Calculated properties

At the HISS level, bismuth substituting for platinum (BiPt) in L12 CrPt3 in #221 (1/24 substitution) shows a density of states within about 0.4 eV of the Fermi level of 0.384 states/eV per atom, a spin polarisation near the Fermi level of 3.82 % and a largest spin moment on one atom of 3.484 μB.